We ran r2SCAN meta-GGA on normal spinel Mg2TiO4 [Fd-3m] and found that its formation energy from the elements is -3.16 eV atom⁻¹. Experimentally, Mg2TiO4 (Fd-3m) has a formation enthalpy of -2164 kJ/mol (298 K). We ran r2SCAN meta-GGA on CaAlSi [P21/c] and found that its formation energy from the elements is -0.39 eV atom⁻¹. We ran r2SCAN+U+rVV10 on Fe$_2$TeCl$_2$ [I$\bar{4}$m2] and found that its formation energy from the elements is -0.64 eV atom⁻¹. When Y$_4$N$_2$SeS$_2$ [C2/m] is calculated with r2SCAN meta-GGA, the formation energy from the elements is -2.18 eV atom⁻¹. When ZrGeF$_6$ [R3] is calculated with r2SCAN meta-GGA, the formation energy from the elements is -3.25 eV atom⁻¹. We ran r2SCAN meta-GGA on ReNCl$_2$F$_3$ [P$\bar{1}$] and found that its formation energy from the elements is -1.43 eV atom⁻¹. When Sr2RhH5 [P4/nmm] is calculated with r2SCAN meta-GGA, the formation energy from the elements is -0.67 eV atom⁻¹. When Na$_2$CuF$_4$ [P2$_1$/c] is calculated with r2SCAN meta-GGA, the formation energy from the elements is -2.51 eV atom⁻¹. We ran HSE06 hybrid DFT on chalcopyrite CuGaSe$_2$ and found that its formation energy from the elements is -0.64 eV atom⁻¹. Experimentally, CuGaSe2 (I-42d) has a formation enthalpy of -316.6 kJ/mol. When MgH$_2$P$_2$O$_5$ [I4$_1$] is calculated with DFT (PBE), the formation energy from the elements is -1.82 eV atom⁻¹. We ran DFT (PBE) on Mn$_2$VTe$_3$ [R3m] and found that its formation energy from the elements is -0.12 eV atom⁻¹. We ran DFT (PBE) on Na$_2$MnTeO$_6$ [P2$_1$/c] and found that its formation energy from the elements is -1.39 eV atom⁻¹. We ran HSEsol on KLiCd$_3$S$_4$ [R3m] and found that its formation energy from the elements is -0.96 eV atom⁻¹. We ran DFT (PBE) on K$_4$PbO$_4$ [P$\bar{1}$] (no spin) and found that its formation energy from the elements is -1.26 eV atom⁻¹. When Cs$_2$CrI$_4$ [P2$_1$/m] is calculated with r2SCAN+rVV10, the formation energy from the elements is -1.23 eV atom⁻¹. When orthorhombic GdInO$_3$ is calculated with r2SCAN meta-GGA, the formation energy from the elements is -2.77 eV atom⁻¹. When Ag2FeO3 [C2] is calculated with r2SCAN meta-GGA, the formation energy from the elements is -0.76 eV atom⁻¹. When Cs$_4$Zn$_7$Te$_5$O$_{24}$ [P312] is calculated with r2SCAN+rVV10, the formation energy from the elements is -1.48 eV atom⁻¹. We ran r2SCAN meta-GGA on Yb$_2$ZrS$_4$ [Cmmm] and found that its formation energy from the elements is -2.22 eV atom⁻¹. When KLaTe$_2$ [R$\bar{3}$m] is calculated with HSEsol, the formation energy from the elements is -1.69 eV atom⁻¹. We ran r2SCAN+rVV10 on CsPdBr$_3$ [Ibam] and found that its formation energy from the elements is -1.07 eV atom⁻¹. When FeAl$_2$CrO$_6$ [Pc] is calculated with r2SCAN+U, the formation energy from the elements is -2.69 eV atom⁻¹. We ran r2SCAN meta-GGA on Mg2Ni6BH [Fm-3m] and found that its formation energy from the elements is -0.25 eV atom⁻¹. We ran r2SCAN+rVV10 on RbYSc$_2$Se$_5$ [P2$_1$/m] and found that its formation energy from the elements is -2.00 eV atom⁻¹. We ran r2SCAN meta-GGA on CaZrSiO5 [C2/c] and found that its formation energy from the elements is -3.43 eV atom⁻¹. When Zr$_2$BeP$_2$ [P6$_3$/mmc] is calculated with r2SCAN meta-GGA, the formation energy from the elements is -1.15 eV atom⁻¹. We ran r2SCAN meta-GGA on Ta$_2$NiOs [Fm$\bar{3}$m] and found that its formation energy from the elements is -0.21 eV atom⁻¹. When BeSiN$_2$ [Cmmm] is calculated with r2SCAN meta-GGA, the formation energy from the elements is -1.34 eV atom⁻¹. We ran r2SCAN meta-GGA on ThCoAl2 [Cmcm] and found that its formation energy from the elements is -0.45 eV atom⁻¹. When Ba$_2$HfReO$_6$ [P4/mmm] is calculated with r2SCAN meta-GGA, the formation energy from the elements is -2.97 eV atom⁻¹. We ran r2SCAN meta-GGA on BiF3 [Fm-3m] and found that its formation energy from the elements is -2.39 eV atom⁻¹. Measurements on BiF3 (Fm-3m) find a formation enthalpy of -910.4 kJ/mol, or -2.359 eV/atom (cubic, 298 K). When UGeO$_4$ [I4$_1$/a] is calculated with r2SCAN+U, the formation energy from the elements is -2.80 eV atom⁻¹.